{"formula": "Si4Ge3C", "sg": "P-43m", "case": "Ga substituting for Si, 1 in 16", "xc": "PET-OMAD-S (machine-learned potential)", "substitutional energy [eV]": 0.1}
{"formula": "InBP2", "sg": "R3m", "case": "(11-20) surface, 5.4 Å film", "xc": "MACE-MPA-0 (machine-learned potential)", "surface energy σ [J m⁻²]": 0.1}
{"formula": "niobium indium carbide MAX phase", "case": "boron-on-carbon substitution, 1 in every 8 substituted", "xc": "LAK", "DOS near EF (about ±0.4 eV) [states/eV per atom]": 0.411}
{"formula": "orthorhombic SnGeO4", "sg": "Pmn21, no. 31", "xc": "PBEsol", "cell parameter a [Å]": 3.066, "b-axis lattice constant [Å]": 9.231, "unit cell dimension c [Å]": 4.576, "ρ_calc [g cm⁻³]": 6.548, "mean NN distance [Å]": 1.941, "minimum interatomic distance [Å]": 1.885}
{"formula": "ZnSiSb2", "sg": "R3m", "case": "Al substituting for Si, 1 in 13", "xc": "AM05", "DOS near EF (about ±0.4 eV) [states/eV per atom]": 0.215}
{"formula": "defect chalcopyrite CdAl2Te4", "case": "lead-on-aluminum substitution (site 2 of 2), 1 in every 10 substituted", "xc": "PBE", "computed widest DOS gap near the Fermi level EF [eV]": 1.000, "computed gap between the highest occupied and lowest unoccupied levels [eV]": 0.000}
{"formula": "Heusler FeCo2Ge", "sg": "Fm-3m", "case": "(110) surface, 6.0 Å film", "xc": "PBE", "work function [eV]": 4.5}
{"formula": "orthorhombic WMoTe4", "sg": "Pmn21, no. 31", "case": "ultrathin sheet, layer count 2", "xc": "LDA", "work function [eV]": 4.8}
{"formula": "monoclinic Ir2PtNiSi4", "sg": "Pm, no. 6", "xc": "PBEsol", "cell parameter a [Å]": 5.367, "b-axis lattice constant [Å]": 3.469, "unit cell dimension c [Å]": 5.946, "ρ_calc [g cm⁻³]": 11.26, "mean NN distance [Å]": 2.376, "average nearest-neighbor distance around Ni (CN = 10) [Å]": 2.588}
{"formula": "orthorhombic CdMg3SeS3", "sg": "Pmm2, no. 25", "xc": "PBEsol", "K0 [GPa]": 56}
{"formula": "tetragonal Ag (silver)", "sg": "I4/mmm, no. 139", "xc": "PBE", "cell parameter a [Å]": 2.936, "unit cell dimension c [Å]": 4.134, "ρ_calc [g cm⁻³]": 10.06, "mean NN distance [Å]": 2.929, "average nearest-neighbor distance around Ag (CN = 12) [Å]": 2.931, "measured": "Ag (Fm-3m): density 10.492 g/cm³ (293 K, annealed)"}
{"formula": "orthorhombic TiNbO4", "sg": "Cmmm, no. 65", "xc": "WC", "DOS near EF (about ±0.2 eV) [states/eV per atom]": 0.589}
{"formula": "orthorhombic Ti2VMoN2", "sg": "Imm2, no. 44", "case": "(100) surface, film 6.0 angstroms in thickness", "xc": "LDA", "work function [eV]": 3.8}
{"formula": "trigonal Zn4S3Se", "sg": "P3m1, no. 156", "case": "(11-20) surface, film 5.7 angstroms in thickness", "xc": "PBE+D3", "IP [eV]": 6.1}
{"formula": "tetragonal BaTiO3", "sg": "P4mm", "xc": "PBEsol", "computed electronic band gap [eV]": 1.8, "measured": "band gap 3.3 eV (n-type)"}
{"formula": "trigonal B3N2P", "sg": "P3m1, no. 156", "xc": "PBEsol", "min. optical phonon freq. at Γ (imag. as negative) [cm-1]": 246.3}